DFT results

| formula | space group | functional | nearest neighbours (Ag–Cl) [Å] | nearest neighbours (Tl–Cl) [Å] | nearest neighbours (Rb–Cl) [Å] |
|---|---|---|---|---|---|
| monoclinic AgTlRbCl$_3$ | P2$_1$/m | r2SCAN+rVV10 | 2.54 | 3.04 | 3.19 |